RbBaBi [P4/nmm] by PET-OMat-S+D3(BJ) (machine-learned potential) -> formation energy -0.63 eV/atom
beta-AuSe, uniaxial strain ε = +0.5% along [001] by r²SCAN+D3(BJ) -> lowest optical phonon at the zone centre (negative if imaginary) 53.41 cm⁻¹